DFT results

Calculations on diffusion of Cr along the fcc Au Σ5 (310)[001] symmetric tilt GB with DFT (PBEsol) (remark: the same calculation in r2SCAN missed its lab check; may depend on the cell's width) yield an activation energy for migration of the Cr–vacancy pair on Au sites along [001] of 0.86 eV.